compound, case, functional, remark, result
Co(CH3N(CH2)CH2CH2N(CH3)CH3) adsorbed on Al/Co-terminated CoAl(110) precovered with 4.4 AlCl per nm², 0.91 nm² cell, RPBE//rev-vdW-DF2, the same calculation in rev-vdW-DF2 missed its lab check on clean surfaces, "formation energy (against Co(s), CH4(g), NH3(g) and H2(g)) 8.75 eV; change in adsorption energy from the clean surface (positive if weaker) 0.81 eV"
AlH(CH₃)/Ni₂Al₃(10-11) (Al-terminated), -, optB88-vdW//rev-vdW-DF2, the same calculation in rev-vdW-DF2 missed its lab check, formation energy (against Al(s) and CH4(g)) -0.47 eV
Cl at an interstitial site in amorphous Ga-Zn oxide (Ga:Zn = 2:1 at. ratio), "site-averaged, EF at the CBM, relative to ½Cl₂", hybrid DFT (HSE06), a learned potential made the glass; not checked against measurements, formation energy (charge -1) -1.31 eV
HCOO adsorbed on Ir(111) precovered with 1.9 hfac per nm², "1.61 nm² cell, hfac: hexafluoroacetylacetonate", rev-vdW-DF2, this method missed its lab check on clean surfaces, "formation energy (against H2O(g), CH4(g) and H2(g)) 1.09 eV"
interstitial H in amorphous In-Ga oxide (In:Ga = 2:1), "mean over 6 sites with 1 In + 2 Ga around the hydroxyl's O, Fermi level at the conduction band minimum, against ½H2", hybrid DFT (HSE06), a learned potential made the glass; not checked against measurements, formation energy (charge +1) -0.80 eV
CH₃C* on Rh(100), -, rev-vdW-DF2, this method missed its lab check, formation energy (against CH4(g) and H2(g)) 0.75 eV
O interstitial near the o-Hf₀.₅Zr₀.₅O₂(100)/a-Al₂O₃ interface, "4.7 Å into the orthorhombic Hf0.5Zr0.5O2 from interface 2, bonded to 1 Hf + 2 Zr at charge 0, bonded to 2 Hf + 2 Zr at charge -2, Fermi level at the VBM of orthorhombic Hf0.5Zr0.5O2, against O2 molecules", DFT (r2SCAN), one site in one model; the defect moves or rebonds away from this site; not checked against measurements, formation energy (charge 0) 1.47 eV
H adatom on Al/Ni-terminated NiAl(110) at an initial I coverage of 7.5 nm⁻², simulation cell of 0.94 nm² in the surface plane, r2SCAN+rVV10//rev-vdW-DF2, the same calculation in rev-vdW-DF2 missed its lab check on clean surfaces, formation energy (against H2(g)) -0.10 eV; change in adsorption energy from the clean surface (positive if weaker) 0.35 eV